DFT results

Task: estimate the B2GP-PLYP-D3(BJ)//ωB97X-D3(BJ) result for gaseous CHF=CF (name: 1,2-difluorovinyl radical) (remark: a ground state's spin is unsure).
Answer: adiabatic ionization energy 9.78 eV

Q: What does RPBE give for Au_3 cluster on the clean distorted cubic TaN(100) surface (no chemical reaction with the support) (remark: the same calculation in r2SCAN+rVV10 missed its lab check; a soft, vacancy-free slab, unlike the real crystal)?
A: The energy of the heaped or upright form less the flat-lying form is 0.57 eV.

Task: estimate the DFT (r2SCAN) result for a Zn atom (bonded to 4 O; 3.27 Å from the defect) at an O vacancy holding two H (charge 0; as two H on metals; the missing O was bonded to 2 Ga and 1 Zn; nearest metals Ga at 1.9 Å, Zn at 2.1 Å, Ga at 2.5 Å, Ga at 3.1 Å and Zn at 3.4 Å) in non-crystalline InGaZnO4 (remark: not checked against measurements; a learned potential made the glass; with the core hole its sign may differ).
Answer: initial-state Zn 1s binding-energy shift (relative to its element's mean in the defect-free film) -0.34 eV and initial-state Zn 1s binding-energy shift (relative to the same atom without the defect) -0.08 eV

Q: What does ωB97M-V//PBE0-D3(BJ) give for the gas-phase reaction Rh(hfac)(CO)2 + H2 → RhH(CO)2 + Hhfac (hfac: hexafluoroacetylacetonato) (remark: not checked against measurements)?
A: The reaction enthalpy at 298 K is 155.9 kJ/mol, the Gibbs energy of reaction at 298 K and 1 bar is 128 kJ/mol, the Gibbs energy of reaction at 500 K and 1 bar is 108 kJ/mol and the Gibbs energy of reaction at 700 K and 1 bar is 90 kJ/mol.

Q: What does r²SCAN+rVV10 give for HfO2 in the polar orthorhombic phase (space group Pca2_1, No. 29) with uncompensated V_O on 1.56% of O sites ((001) film at -2% biaxial strain, Hf32O63 cell, uniform polarization reversal through the tetragonal structure)?
A: The mean travel of the anions relative to the cations is 0.612 Å and the effective charge of an anion over its travel is -2.02 e.

Task: estimate the ωB97X-D3(BJ) result for gaseous ClF3⁺ (doublet, cation of: chlorine trifluoride).
Answer: shortest Cl-F distance (center to ligand) 1.541 Å, longest Cl-F distance (center to ligand) 1.600 Å, smallest F-Cl-F angle 91 degrees and largest F-Cl-F angle 154 degrees

Task: estimate the DFT (PBEsol) result for the exchange of a solute Mn atom with a neighboring Ru vacancy in ruthenium metal (P6_3/mmc) (jump distance 2.64 Å, fractional displacement (0.33, 0.67, 0.5)) (remark: not checked against measurements).
Answer: energy barrier 1.46 eV

Task: estimate the r²SCAN+rVV10 result for a surface Hf atom (bonded to 6 O, and to N of the adsorbate; 0.8 Å below the adsorbate-free surface's top heavy atom; one of 2 alike) beside intact adsorbed Hf(NEtMe)4 on pristine monoclinic HfO2(-111) (coverage = 0.76/nm2).
Answer: shortest bond length Hf-O 2.06 Å, longest bond length Hf-O 2.33 Å and bond length Hf-N (to the adsorbate) 2.30 Å

Q: What does PBEsol ΔSCF on r²SCAN+rVV10 geometries give for a C atom (bonded to 3 H and Al; one of 2 alike) of intact adsorbed AlMe3 on clean CoSi2(111) surface with Si–Co–Si trilayer termination (coverage = 0.91/nm2) (remark: its lab check passed, but had no case like this; at best metastable, as a reacted form is lower)?
A: The core-level C 1s binding energy (from the Fermi level, calibrated to one measured line) is 282.95 eV.

Q: What does PBE0-D3(BJ) give for the gas-phase reaction BF3(NMe3) → BF3 + NMe3 (remark: this method missed its lab check)?
A: The bond dissociation enthalpy at 298 K is 115.8 kJ/mol and the reaction entropy at 298 K and 1 bar is 176 J/(mol K).

Task: estimate the DFT (PBEsol) result for the Σ7 (321)[-111] symmetric tilt grain boundary in fcc Cu (remark: not checked against measurements).
Answer: work of separation 2.94 J/m²

Task: estimate the harmonic transition-state theory on r²SCAN+rVV10//rev-vdW-DF2 result for the bond scission of adsorbed CH3C(CH3)OH that gives CH3C(CH3)O* and H* on tungsten (110) (remark: the same calculation in rev-vdW-DF2 missed its lab check on barriers).
Answer: log10 of the forward rate constant in s⁻¹ (200 °C) 8.3, log10 of the forward rate constant in s⁻¹ (300 °C) 9.1, log10 of the forward rate constant in s⁻¹ (400 °C) 9.7 and log10 of the backward rate constant in s⁻¹ (300 °C, per site at unit coverages) -5.4

Task: estimate the r²SCAN+rVV10 result for the reaction N-H* + Hf(MeCp)2Me(OMe) → N-Hf(MeCp)2Me* + MeOH (Hf(MeCp)2Me(OMe) = methoxo(methyl)bis(methylcyclopentadienyl)hafnium) at a full inhibitor layer of butanal (bound by butanal → C4H8O*; 0.9 per nm²) on amorphous Si3N4 film surface with NH2 and NH site densities of 4.3 and 4.3 nm⁻², respectively (slab cell with a surface area of 1.16 nm²) (remark: one patch of a glass that a learned potential made; the slab has a lower form).
Answer: reacting H-O distance at the transition state 1.15 Å, reacting Hf-N distance at the transition state 2.36 Å, reacting N-H distance at the transition state 1.33 Å and reacting Hf-O distance at the transition state 2.41 Å

Q: What does optB88-vdW//rev-vdW-DF2 give for Si(CH3)3 adsorbed on Co(0001) (remark: the same calculation in rev-vdW-DF2 missed its lab check)?
A: The formation energy (against CH4(g), SiH4(g) and H2(g)) is -0.19 eV.

Task: estimate the r²SCAN+rVV10 result for a free-standing (01-12) film of 6 cation layers cut from α (corundum, R-3c) Al2O3 (indexed on a 4.8 × 4.8 × 13.0 Å cell, bare) (remark: the same calculation in HSE06 missed its lab check; the k-mesh can miss a band edge).
Answer: ionisation energy (from the bulk band edge, mean of both faces) 7.24 eV

Q: What does r²SCAN+rVV10//rev-vdW-DF2 give for CH3CHCH2* on Si-terminated Mo3Si(110) (remark: the same calculation in rev-vdW-DF2 missed its lab check on binding energies)?
A: The harmonic free energy of adsorption at 10 Pa (200 °C) is 0.50 eV, the harmonic free energy of adsorption at 10 Pa (300 °C) is 0.77 eV and the harmonic free energy of adsorption at 10 Pa (400 °C) is 1.03 eV.

Q: What does HSE06 on r²SCAN geometries give for an O atom (bonded to 1 In and 3 Zn at 1.92 to 2.31 Å) in amorphous mixed oxide of indium, gallium and zinc in the atomic proportions 1:1:2 (quenched sample no. 3, free of defects) (remark: such values missed their lab check; a learned potential made the glass)?
A: The quadrupole coupling C_Q of ¹⁷O is -1.17 MHz.

Q: What does B3LYP-D4/C-PCM with 12 explicit outer waters give for [Sb(OH)4]⁻ dissolved in water (seesaw geometry, singlet state)?
A: The mean bond length from Sb to hydroxide is 2.126 Å, the mean number of hydrogen bonds donated to the outer waters is 3.7 and the mean number of hydrogen bonds accepted from the outer waters is 6.7.

Task: estimate the PBE0-D3(BJ)//ωB97X-D3(BJ) result for the addition reaction RuO4 + CH3OH → RuO3(CH3O)(OH) in the gas phase (remark: not checked against measurements; a species has a lower, rearranged form).
Answer: reaction enthalpy at 298 K 82.8 kJ/mol

Task: estimate the B2GP-PLYP-D3(BJ)//ωB97X-D3(BJ) result for the gas-phase dissociative electron attachment e⁻ + ZrCl(OEt) → Zr(OEt)⁻ + Cl (remark: not checked against measurements; a ground state's spin is unsure; spin-contaminated).
Answer: thermochemical threshold energy at 0 K 4.97 eV

Q: What does r²SCAN + Boltzmann transport with a constant mean free path give for YPd2Si (Pnma) (r2SCAN structure, axes c < b < a) (remark: this method missed its lab check; the bands' parts of the mean Hall coefficient nearly cancel, so unequal scattering could change even its sign; so anisotropic that a polycrystal's value can lie far from the mean)?
A: The ordinary weak-field Hall coefficient at 295 K (negative if electron-like) (field along a) is -2.92 ×10⁻¹⁰ m³/C, the ordinary weak-field Hall coefficient at 295 K (negative if electron-like) (field along b) is 2.58 ×10⁻¹⁰ m³/C, the ordinary weak-field Hall coefficient at 295 K (negative if electron-like) (field along c) is -7.87 ×10⁻¹⁰ m³/C and the ordinary weak-field Hall coefficient at 295 K (negative if electron-like) (averaged over directions) is -2.73 ×10⁻¹⁰ m³/C.

Task: estimate the r²SCAN+rVV10 result for Ti(NMe2)4 adsorbed on Si(111), with one CH3 on each top Si atom (intact molecule, surface coverage 0.87 nm^-2).
Answer: net Bader charge on the adsorbate 0.00 e and vacuum level shift on adsorption -0.05 eV

Task: estimate the optB86b-vdW result for a 5-layer stack of MoS2 in AbA BcB CbC BcB AbA stacking (stacking order: bottom → top, anions: uppercase) (remark: not checked against measurements).
Answer: mean electrostatic potential at layer 2's atoms minus layer 1's (from the bottom) -50.2 mV, mean electrostatic potential at layer 3's atoms minus layer 2's (from the bottom) -1.4 mV, mean electrostatic potential at layer 4's atoms minus layer 3's (from the bottom) 1.4 mV and mean electrostatic potential at layer 5's atoms minus layer 4's (from the bottom) 50.2 mV

Q: What does a collision-limit estimate on r²SCAN-D4//PBE0-D3(BJ) with Lindemann falloff give for the gas-phase reaction Mo(acac)3 → Mo(CH3C(O)CHC(CH2)O)(acac)2 + H (acac: acetylacetonate) (remark: not checked against measurements)?
A: The log10 of an upper bound on the rate constant in s⁻¹ (300 °C, in 100 Pa of N2) is -13.2.

Task: estimate the r²SCAN+rVV10 result for the reaction [C2H3O2]* + Ru(tmm)(CO)3 → [C2H3O2]Ru(tmm)(CO)2* + CO (Ru(tmm)(CO)3 = tricarbonyl(trimethylenemethane)ruthenium) at a full inhibitor layer of acetic acid (bound by AcOH + OH* → C2H3O2* + H2O; 3.8 per nm²) on disordered RuO2 on Ru(0001) with an OH density of 3.8 nm⁻² (ruthenium native-oxide model) (slab cell with a surface area of 1.57 nm²) (remark: an unconfirmed saddle; one patch of a glass that a learned potential made).
Answer: reacting Ru-O distance at the transition state 2.65 Å and reacting Ru-C distance at the transition state 2.72 Å

Q: What does LC-ωPBE-D3(BJ)/SMD//B3LYP-D4 give for the wet-etch step in which H3PO4 in water breaks the Si-O bond of SiF3-OGe(OH)3 (cluster model of the oxide formed on SiGe) (3 additional explicit water molecules, 1 M etchant, associative mechanism) (remark: this method missed its lab check; in ωB97M-V/SMD it lies below a neighboring minimum, so is no barrier from that side)?
A: The Gibbs energy of the first transition state relative to the separated reactants (Si-O forms, 25 °C) is 15.7 kJ/mol and the Gibbs energy of the fourth transition state relative to the separated reactants (H transfer, 25 °C) is 22.2 kJ/mol.

Task: estimate the PBEsol+SOC + Landauer transport result for the Σ11 (441)/(-2-25)[1-10] asymmetric tilt grain boundary in bcc Ta (remark: the same calculation in r2SCAN missed its lab check; may depend on the cell's size).
Answer: specific resistance 0.862 fΩ m², mean electron reflection probability (incident from the (441) grain) 60.1 %, mean electron reflection probability (incident from the (-2-25) grain) 60.5 % and Landauer conductance per area 0.6994 ×10¹⁵ S/m²

Q: What does r²SCAN-D4//ωB97X-D3(BJ) give for the gas-phase dissociative electron attachment e⁻ + GeCl2(NH2) → GeCl2 + NH2⁻ (remark: not checked against measurements)?
A: The thermochemical threshold energy at 0 K is 1.14 eV.

Task: estimate the r²SCAN + T-matrix and Boltzmann transport result for Er on C's site in 4H-SiC (P63mc) (4H polytype, quasi-cubic (k) C site, charge +2, 1 unpaired electron, Er relaxed off the site, no free-carrier scattering, 1e20 defects/cm³, 300 K, relaxation-time approximation) (remark: this method missed its lab check on dopants that give free carriers; the defect's scattering is probably a little low; leaves out scattering by the defect's spin or reorientation).
Answer: phonon frequency (below which 50% of the heat is carried) 2.6 THz and phonon mean free path (below which 50% of the heat is carried) 110 nm

Task: estimate the DFT (PBEsol) result for w-AlN:Y with Y at 33.3% of cation sites ((0001) film, ε_xx = ε_yy = +1%, single SQS cell (Al32Y16N48)) (remark: not checked against measurements).
Answer: lattice constant a 3.384 Å and lattice constant c 5.092 Å

Q: What does hybrid DFT (HSE06) give for V_N defect in the interface region of Si4O5N2 on Si(001) (4.1 Å from interface 1 in a-Si4O5N2, coordinated by 3 Si) (remark: one site in one model; the defect moves or rebonds away from this site; includes a wider rearrangement of the stack; this method missed its lab check)?
A: The transition level above valence band of Si (+1/-1) is 0.87 eV, the transition level below conduction band of Si (+1/-1) is 0.26 eV, the transition level above valence band of amorphous Si4O5N2 (+1/-1) is 3.24 eV and the transition level below conduction band of amorphous Si4O5N2 (+1/-1) is 2.76 eV.

Q: What does hybrid DFT (HSE06) give for an intralayer Se interstitial in free-standing monolayer InSe (remark: such sites, shapes and spins missed their lab check)?
A: The net spin moment (charge +2) is 0.0 μB, the net spin moment (charge +1) is 1 μB and the net spin moment (charge 0) is 0.0 μB.